Computed values

SiH adsorbed on Ru(0001) was studied in rev-vdW-DF2, where its d(Si_ads–Ru_surf), shortest equals 2.38 angstrom and its Si–H bond distance in the adsorbate equals 1.50 angstrom.